DFT results

| compound | symmetry | method | result |
|---|---|---|---|
| Y2Au3Al4Si | P-4m2 | r²SCAN | ρ × λ (worst axis) 28.0 ×10⁻¹⁶ Ω m² |
| Zr3Zn | Pmma | r²SCAN | ρ × λ (worst axis) 39.3 ×10⁻¹⁶ Ω m² |
| Y3MgC4 | Immm | r²SCAN | ρ × λ (worst axis) 31.5 ×10⁻¹⁶ Ω m² |
| HfNb2Zn | P4/mmm | r²SCAN | ρ × λ (worst axis) 12.4 ×10⁻¹⁶ Ω m² |
| ZnGa3 | P4/mmm | r²SCAN | ρ × λ (worst axis) 6.41 ×10⁻¹⁶ Ω m² |
| Sr3Pd2Cu | Pnma | r²SCAN | ρ × λ (worst axis) 37.7 ×10⁻¹⁶ Ω m² |
| Ag8Zn2Sn | P2/m | r²SCAN | ρ × λ (worst axis) 17.9 ×10⁻¹⁶ Ω m² |
| YScTe2 | R3m | r²SCAN+rVV10 | ρ × λ (worst axis) 53.8 ×10⁻¹⁶ Ω m² |
| La3Zn4Ga2 | C2/m | r²SCAN | ρ × λ (worst axis) 30.6 ×10⁻¹⁶ Ω m²; transport spin polarization 26 % |
| Zr3Au2Zn | P4/mmm | r²SCAN | ρ × λ (worst axis) 83.3 ×10⁻¹⁶ Ω m² |
| Mg4Zn3Ga | R-3m | r²SCAN | ρ × λ (worst axis) 8.98 ×10⁻¹⁶ Ω m² |
| InSnSe2 | I4mm | r²SCAN+rVV10 | ρ × λ (worst axis) 39.8 ×10⁻¹⁶ Ω m² |
| Ba2ZnAl5 | Cmcm | r²SCAN | ρ × λ (worst axis) 40.6 ×10⁻¹⁶ Ω m²; transport spin polarization -10 % |
| LaCu2Zn | Pnma | r²SCAN | ρ × λ (worst axis) 27.4 ×10⁻¹⁶ Ω m² |
| Ti3TaS8 | R-3m | r²SCAN+rVV10 | ρ × λ (worst axis) 88.0 ×10⁻¹⁶ Ω m² |
| Sc2ZrAu6 | C2/m | r²SCAN | ρ × λ (worst axis) 38.0 ×10⁻¹⁶ Ω m² |